formula & symmetry & system & theory & remark & electron affinity χ [eV] \\
\hline
CaNb2O6 & C2/m & (010) surface, 7.6 Å film & r²SCAN & - & 2.8 \\
wolframite-type magnesium molybdate & P2/c & (110) facet, 3.6 Å thick film & HISS & - & 2.7 \\
AcGaF6 & R-3m & (11-20) surface, 3.6 Å film & HISS & - & 2.3 \\
MgHgI2 & R-3m & (11-20) surface, 8.2 Å film & optPBE-vdW & doubtful: the cells may differ in a second way, such as a distortion that only some of them made, so their differences needn't come from the stated change & 3.0 \\
CuIrS2 & - & (11-20) film, about 14 Å thick (on the ordered crystal's own axes), with Rh for the outermost Ir & optPBE-vdW & - & 5.3 \\
orthorhombic RbNa$_{2}$AuO$_{2}$ & Pnnm & (100) facet, 11.2 Å thick film & LDA & - & 2.3 \\
LiAlP2S6 & C2/c & sheet, 2 layers & r²SCAN & - & 3.5 \\
Ga4Se3S & Cm & sheet, 2 layers & r2SCAN+D3(BJ) & doubtful & 3.8 \\
tetragonal Pb$_{5}$SSe$_{3}$Te & I4mm & (100) facet, 6.5 Å thick film & r²SCAN & - & 3.9 \\
monoclinic BaScAuS$_{3}$ & P2$_{1}$/m & (010) facet, 5.9 Å thick film & HSE & - & 3.0 \\
monoclinic K$_{2}$HOBr & P2$_{1}$/m & (010) facet, 4.2 Å thick film & HSE & - & 1.4 \\
trigonal BaMg$_{2}$FeH$_{8}$ & P$\bar{3}$m1 & (10$\bar{1}$0) facet, 11.7 Å thick film & LDA & - & 2.8 \\
monoclinic Ba$_{2}$CN$_{2}$Br$_{2}$ & C2/m & (010) facet, 9.2 Å thick film & HSE & - & 1.4 \\
Ga2SeS & - & neutral Ga vacancy (next to 1 Ga, 2 S and 1 Se) in a sheet, 32-atom cell & HISS & doubtful & 6.2 \\
RbScO2 & I-42d & (110) surface, 10.5 Å film & r²SCAN & - & 1.2 \\
Cs2SiH6 & Fm-3m & (110) surface, 8.9 Å film & r²SCAN & - & 1.7 \\